{"formula": "addition reaction MoOCl₄ + HCOOH → Mo(HCOO)(OH)Cl₄ in the gas phase", "xc": "transition-state theory with Eckart tunneling on r²SCAN-D4//ωB97X-D3(BJ)", "remark": "not checked against measurements; may be far slower at low pressure", "log10 of the rate constant in cm³ molecule⁻¹ s⁻¹ (100 °C, high-pressure limit)": -25.0, "log10 of the rate constant in cm³ molecule⁻¹ s⁻¹ (200 °C, high-pressure limit)": -22.8, "log10 of the rate constant in cm³ molecule⁻¹ s⁻¹ (300 °C, high-pressure limit)": -21.3, "log10 of the rate constant in cm³ molecule⁻¹ s⁻¹ (400 °C, high-pressure limit)": -20.2}